Formula  Symmetry  Functional  Mean bond length at the Ni site for 13-fold coordination [Å]
CoNiSi2  P21  r2SCAN  2.529